HSE06 hybrid DFT predicts that yttrium silver tin sulfide (YAgSn2S4) (P2/m) has a theoretical Eg of 1.2 eV. PBEsol+DMFT gives thallium iron selenide (TlFeSe2) (C2/m) (-1% [010] uniaxial strain) (remark: not the ground state) a theoretical Eg of 0.0 eV. In the lab, unstrained TlFeSe2 (C2/m) shows a band gap of 0.68 eV (electrical conductivity vs temperature). MGGAC predicts that carbon disulphide (P4_2/mnm) (under 0.5 GPa) has a theoretical Eg of 3.2 eV. r2SCAN+D3(BJ) gives lithium copper chloride (LiCuCl3) (Cmc2_1) a theoretical Eg of 0.4 eV. GGA-PBEsol gives strontium ruthenium sulfide (Sr2RuS4) (I4/mmm) (under 1 GPa) a theoretical Eg of 0.0 eV. HSE06 hybrid DFT gives SrCa3Ti4O12 (Amm2) a theoretical Eg of 3.6 eV. GGA-PBEsol gives SnGeSi6 (C2) (I-4 order) a theoretical Eg of 0.4 eV. HISS+SOC predicts that the Ru-Pt-Ni-Al compound Ru2PtNiAl4 (P4mm) (fixed Ru2CoNiAl4 cell) has a theoretical Eg of 0.0 eV. BEEF-vdW gives the Ta-Al compound Ta5Al (C2/m) (under 3 GPa) a theoretical Eg of 0.0 eV. DFT-LDA gives CrB-type ScSi (Cmcm) (+3% biaxial strain in the (100) plane, other dimensions held) a theoretical Eg of 0.0 eV. When unstrained ScSi (Cmcm) is measured, the band gap is 0 eV (metallic, no gap). HSE06 hybrid DFT gives tungsten vanadium oxide (WV2O6) (C2) (ferromagnetic order) (remark: doubtful) a theoretical Eg of 0.6 eV. r2SCAN+SOC predicts that VSn (P213) (on the lattice of VGe) has a theoretical Eg of 0.0 eV. r2SCAN+D3(BJ) predicts that VMo3S7Se (Cm) (-1% uniaxial strain along [001]) has a theoretical Eg of 0.0 eV. AM05 gives Rb3TaS4 (I-43m) a theoretical Eg of 2.6 eV. DFT-LDA predicts that gallia (Pnma) (+2.25% [100] uniaxial strain) has a theoretical Eg of 1.3 eV. Experiment gives unstrained Ga2O3 (C2/m) a band gap of 4.9 eV (bulk). rVV10 predicts that ReVS2Se2 (P-6m2) (on the lattice of ZrVS2Se2) has a theoretical Eg of 0.0 eV. HSE12s gives arsenic(II) sulfide (Cmc2_1) (under 4.5 GPa) a theoretical Eg of 0.0 eV. Experiment gives AsS (realgar, P21/c) at ambient pressure a band gap of 2.5 eV. MN12-SX gives sodium strontium tantalum oxide (NaSr4Ta3O12) (Im-3m) a theoretical Eg of 4.9 eV. GGA-PBEsol predicts that the Fe-Co compound Fe3Co (Immm) (+4.5% isotropic strain within the (010) plane) has a theoretical Eg of 0.0 eV. PBEsol+D3(BJ) predicts that C12H4P2Se2 (P-1) (under 2 GPa) has a theoretical Eg of 0.5 eV. GGA-PBEsol predicts that gallium yttrium nitride (Ga4Y3N7) (R3m) has a theoretical Eg of 0.6 eV. LDA (VWN) gives silver manganese fluoride (AgMnF3) (Pm-3m) (fixed AgZnF3 cell) a theoretical Eg of 0.0 eV. GW (G₀W₀@r2SCAN) gives Ga2SSe2 (C2/m) (fixed Sc2SSe2 cell) a theoretical Eg of 1.1 eV. SG4 gives Cu2ZnSnS4 (I-4) (-3.6% uniaxial strain along [110]) (remark: doubtful: the gap is so narrow that the bands may be crossed or inverted) a theoretical Eg of 0.1 eV.